First-principles data

Compound, Symmetry, Case, Functional, Remark, Result, measured
Ag3Sn, Pmmn, -, LDA, -, shear modulus G 31 GPa; elastic modulus (E) 86 GPa, Young's modulus = 99 GPa (296 K)
RbCu4S3, P4/mmm, (101) surface, r²SCAN, -, work function 3.8 eV, -
elpasolite Cs2NaYBr6, Fm-3m, -, r²SCAN+rVV10, -, incompressibility 21 GPa, -
nickeline (NiAs), P63/mmc, -, GGA-PBEsol, -, heat of formation -0.3 eV per atom, "formation enthalpy = -72 kJ/mol, or -0.373 eV/atom (hexagonal, 298 K)"
cuprostibite (dicopper antimonide), -, -, r²SCAN, -, shear modulus G 41 GPa; elastic modulus (E) 108 GPa, "Young's modulus = 101 GPa (intermetallic grain in 70Bi-20Sb-10Cu solder, nanoindentation)"
Sc4TiN5, I4/mmm, -, RPBE, -, nitrogen adsorption energy calculated with the RPBE functional 0.98 eV, -
Zr2ZnIn3, I41md, (116) surface, r²SCAN, "on the first side of (116), next to Zr", r²SCAN barrier height ΔE‡ for dissociating adsorbed NH3 0.98 eV; energy of the NH3 dissociation transition state with the r2SCAN functional -0.179 eV, -
W5Mo4, I4/mmm, -, r²SCAN, -, ρ 15.22 g/cc; decomposition energy ΔE_d (compound minus competing phases) 12 meV atom⁻¹; E_coh 6.92 eV per atom; DOS at the Fermi level 0.42 per eV per atom, -
YMoO3, Pnma, (121) slab, the study of adsorption in HSE06+D4 (starting from r²SCAN's structures), -, hydrogen adsorption energy E_ads at the HSE06-D4 level -1.28 eV, -
tetradymite-type Sb2Te2Se, R-3m, -, r²SCAN+D4, -, heat of formation -0.2 eV per atom, -
Bi3ScNb12O36, Cm, -, r²SCANh, -, calculated electronic band gap E_g with SOC included 3.41 eV; ρ 6.04 g/cc; decomposition energy ΔE_d (compound minus competing phases) 31 meV atom⁻¹, -
Zr3Sn4Sb2, C2, -, r²SCAN, -, cell volume per atom 23 Å3/atom, -
TaAu, P4/mmm, (100) slab, r²SCAN, -, work function 4.7 eV, -
LaPd4Sb2, P42/mnm, -, r²SCAN, -, cell volume per atom 20 Å3/atom, -
chromium(III) fluoride, R-3c, -, r²SCAN+rVV10, -, ρ 4.01 g/cc; decomposition energy ΔE_d (compound minus competing phases) -213 meV atom⁻¹; E_coh 4.73 eV per atom, "density = 3.8 g/cm³ (288 to 298 K), cohesive energy = 4.35 eV per atom (heats of formation)"
Lu5Te7, C2/m, (001) slab, r²SCAN, -, surface energy γ 0.4 J/m^2, -
CuAl24B7N32, P1, -, r²SCAN, -, incompressibility 203 GPa, -
Y24Al7MoO48, P1, -, r²SCAN, the magnetic order is undecided, largest atom-resolved magnetic moment 1.14 Bohr magnetons; saturation magnetisation μ_0M_s 0.03 T; FM stabilisation energy against the most favourable competing order 0.0 meV per magnetic atom, -
ScTi15S32, R-3m, -, r²SCANh, -, heat of formation -1.5 eV per atom, -
CeRh2Au, P4/mmm, (101) slab, r²SCAN, -, surface energy γ 1.4 J/m^2, -
In2GeSe, I-42d, temperature: 300, "Boltzmann equation in PET-MAD, on a structure that the potential relaxed and DFT didn't", -, "relative weight of the Wigner coherence term in κ_lat at 300 K (BTE with an ML interatomic potential) 3.00 %; relative contribution of four-phonon processes to the scattering of heat-carrying modes at 300 K, from the Boltzmann transport equation with a machine-learned potential 25.0 %; phonon mean free path at 50% cumulative lattice thermal conductivity at 300 K (BTE, machine-learning potential) 81.2 nm; lattice contribution to the a-axis thermal conductivity at 300 K (MLFF + BTE) 4.27 W/m-K; MLIP-based phonon thermal conductivity in the b direction at 300 K from Boltzmann transport theory 4.27 W/m-K; κ_L along c at 300 K (MLIP-BTE) 4.16 W/m-K", -
Mn8Si, Fmm2, -, r²SCAN, -, largest atom-resolved magnetic moment 3.62 Bohr magnetons; saturation magnetisation μ_0M_s 0.51 T; magnitude of the spin polarization at the Fermi level 1 %, -
Cs2NbSeBr5, I4mm, -, HSE06+D3, -, net magnetic moment μ 0.0 μ_B/atom, -
V4Ru5Zn, P4/mmm, (001) slab, r²SCAN, -, work function 4.3 eV, -
silver zinc tin sulfide, I-42m, -, HSE, -, p-type Fermi surface complexity factor calculated with the HSE06 hybrid functional 1.9; smallest principal hole effective mass (HSE06) 0.82 m₀; m_h* in the heaviest direction (HSE06) 1.00 m₀; HSE06 minimum direct VB1–VB2 splitting near the VBM 0.02 eV; assured p-type complexity factor at the HSE06 level 1.9; assured HSE06 hole DOS effective mass 1.43 m₀, -
AlTa2O6, P42/mnm, point defect V_O^{0}, r²SCAN, -, total magnetic moment change ΔM upon vacancy formation 0.00 Bohr magnetons, -
Sn2Ta2O7, Cmc21, -, HSE, -, calculated minimum direct energy gap 3.29 eV; calculated electronic band gap E_g with SOC included 2.81 eV; ρ 7.69 g/cc; decomposition energy ΔE_d (compound minus competing phases) 96 meV atom⁻¹, "Sn2Ta2O7 (sukulaite, Fd-3m): density = 8.33 g/cm³ (synthetic)"
Ag2HgGeTe2S2, C2, (010) slab, r²SCAN, may be polar, surface energy γ 0.3 J/m^2, -
MnAl7Ru8O32, P-1, -, HSE, -, calculated VBM–CBM gap 1.1 eV, -
Cd2Nb2O7, Fd-3m, -, r²SCAN+rVV10, -, ρ 6.25 g/cc; decomposition energy ΔE_d (compound minus competing phases) 13 meV atom⁻¹; E_coh 5.68 eV per atom, "density = 6.28 g/cm³ (cubic, 298 K)"
Ca2Pt2Al, C2/c, -, r²SCAN, -, ρ 7.75 g/cc; decomposition energy ΔE_d (compound minus competing phases) -56 meV atom⁻¹; E_coh 4.91 eV per atom; DOS at the Fermi level 0.33 per eV per atom, -
BiScS3, R3c, (11-20) surface, r²SCAN, -, surface energy γ 0.6 J/m^2, -